First-principles data

Calculations on Ni4CoTa in F-43m with r2SCAN meta-GGA yield an interband part of Im ε(ω) at a photon energy of 0.5 eV of 107, an interband part of Im ε(ω) at a photon energy of 0.75 eV of 105, an interband part of Im ε(ω) at a photon energy of 1 eV of 62, an interband part of Im ε(ω) at a photon energy of 1.25 eV of 44, an interband part of Im ε(ω) at a photon energy of 1.5 eV of 38 and an interband part of Im ε(ω) at a photon energy of 2 eV of 22.